First-principles data

r²SCAN with HSE06's shift gives amorphous Si5Se50S45 (remark: a learned potential made the glass) an index of refraction (n) for 1550 nm light of 2.299.
r²SCAN with HSE06's shift gives amorphous HfLuSiON (22.5 at.% Hf, 16.4 at.% Lu, 2 at.% Si, 29.5 at.% O and 29.5 at.% N) (remark: a learned potential made the glass) a calculated optical gap E_opt from Tauc extrapolation of 3.29 eV and an index of refraction (n) for 633 nm light of 2.360.
r²SCAN+D3 predicts that amorphous Ge-S-Ga-Sb (40 at.% S, 15 at.% Ga and 5 at.% Sb, balance Ge) (remark: a learned potential made the glass) has a per-atom formation energy of -0.223 eV atom⁻¹.
hybrid DFT (HSE06) predicts that amorphous AsSbSe3 (remark: a learned potential made the glass) has a calculated E_g (without band tails) of 2.00 eV.
r²SCAN+rVV10 predicts that amorphous Te-Sb (15 at.% Sb, balance Te) (remark: a learned potential made the glass) has a tensile modulus of 19.8 GPa and an energy of formation ΔE_f of 0.0806 eV atom⁻¹.
DFT (r2SCAN) predicts that amorphous silicon phosphorus aluminum oxide (Si0.69P0.21Al0.1O2.055) (remark: a learned potential made the glass) has an ε(0) of 4.27.
DFT (r2SCAN) predicts that amorphous silicon potassium germanium oxide (Si0.5K0.3Ge0.2O1.55) (remark: a learned potential made the glass) has an ε(0) of 5.50.
r²SCAN with HSE06's shift gives amorphous Ge20S30Te30Se20 (remark: a learned potential made the glass; this method failed a lab check: Tauc gap, between like materials) a calculated optical gap E_opt from Tauc extrapolation of 1.11 eV.